indium aluminum bismuth antimonide (In3Al2BiSb4) [R3m], wavelength: 980, thickness: 1000, diameter: 20, bias: 1, gap: HSE06, bands: hse06 by AMSET (on HSE06's bands) => mobility of electrons in the photodiode 12497 cm²/(V s), mobility of holes in the photodiode 899.2 cm²/(V s)
Ca2CdO2Cl2 [C2/m] by AMSET (on r2SCAN's bands) => mobility of electrons in the photodiode 20.5 cm²/(V s), mobility of holes in the photodiode 1.4 cm²/(V s)
potassium tin oxide (K2Sn2O3) [Pmmn] by AMSET (on r2SCAN's bands) => mobility of electrons in the photodiode 59.2 cm²/(V s), mobility of holes in the photodiode 138.8 cm²/(V s)
cesium gallium antimonide (CsGa5Sb6) [Pnn2], wavelength: 670, thickness: 2000, diameter: 20, bias: 3, gap: HSE06, bands: semilocal by AMSET (on r2SCAN's bands) => mobility of electrons in the photodiode 143.7 cm²/(V s), mobility of holes in the photodiode 45.2 cm²/(V s)
rhombohedral Al4C3 [R-3m], wavelength: 355, thickness: 2000, diameter: 50, bias: 3, gap: HSE06, bands: semilocal by AMSET (on r2SCAN's bands) => mobility of electrons in the photodiode 403.7 cm²/(V s), mobility of holes in the photodiode 33.2 cm²/(V s)
chalcopyrite CdSiSb2, wavelength: 850, thickness: 800, diameter: 10, bias: 2.8, gap: HSE06, bands: hse06 by AMSET (on HSE06's bands) => mobility of electrons in the photodiode 7828.8 cm²/(V s), mobility of holes in the photodiode 953.0 cm²/(V s)
magnesium indium aluminum telluride (MgInAlTe4) [I-4], wavelength: 430, thickness: 400, diameter: 20, bias: 0.8, gap: HSE06, bands: semilocal by AMSET (on r2SCAN's bands) => mobility of electrons in the photodiode 75.4 cm²/(V s), mobility of holes in the photodiode 42.0 cm²/(V s)
barium cadmium zinc arsenide (BaCdZnAs2) [Pnma], wavelength: 940, thickness: 600, diameter: 5, bias: 1.2, gap: HSE06, bands: hse06 by AMSET (on HSE06's bands) => mobility of electrons in the photodiode 69.5 cm²/(V s), mobility of holes in the photodiode 55.4 cm²/(V s)
BiCdO3 [R3], wavelength: 430, thickness: 400, diameter: 20, bias: 0.8, gap: HSE06, bands: semilocal, shift: 0.12 by AMSET (on r2SCAN's bands) (remark: with an input set by hand) => mobility of electrons in the photodiode 29.3 cm²/(V s), mobility of holes in the photodiode 7.2 cm²/(V s)
zinc gallium aluminum oxide (ZnGaAlO4) [Imma], wavelength: 213, thickness: 1000, diameter: 30, bias: 2, gap: HSE06, bands: semilocal by AMSET (on r2SCAN's bands) => mobility of electrons in the photodiode 269.7 cm²/(V s), mobility of holes in the photodiode 16.0 cm²/(V s)
rubidium tin oxide (Rb2Sn2O3) [R-3m], wavelength: 580, thickness: 600, diameter: 10, bias: 0.5, gap: HSE06, bands: semilocal by AMSET (on r2SCAN's bands) => mobility of electrons in the photodiode 54.7 cm²/(V s), mobility of holes in the photodiode 101.7 cm²/(V s)
In3As2P [Cmc2_1], wavelength: 850, thickness: 1500, diameter: 30, bias: 3, gap: HSE06, bands: hse06 by AMSET (on HSE06's bands) => mobility of electrons in the photodiode 5480.5 cm²/(V s), mobility of holes in the photodiode 159.5 cm²/(V s)